[SCAN] GaS, sheet: electron affinity = 3.68 eV
[PBE+D3(BJ)] Sn2S3Se (space group Pmc21), sheet, 1 layer (remark: doubtful): electron affinity = 5.14 eV
[DFT-PBE] ZnGeN₂ (space group R3m, #160), (112̄0) surface plane, slab thickness = 8.1 Å: electron affinity = 5.07 eV
[vdW-DF2] CsKBr₂ (cesium potassium bromide) (space group P3̄m1, #164), (112̄0) surface plane, slab thickness = 7.1 Å: electron affinity = 1.50 eV
[DFT (LDA)] GaBN₂ (space group P3m1, #156), (112̄0) surface plane, slab thickness = 7.2 Å: electron affinity = 3.49 eV
[HSE03] B₂PSb (space group P3m1, #156), (112̄0) surface plane, slab thickness = 8.7 Å: electron affinity = 4.32 eV
[HSE06@PBE] WS₂ (tungsten sulfide), neutral tungsten on the sulfur site (W(S)) in a sheet, simulation box of 36 atoms (remark: doubtful): electron affinity = 4.11 eV
[DFT (r2SCAN)] CdS, (11-20) film, about 8 Å thick, with Te for the outermost S: electron affinity = 3.73 eV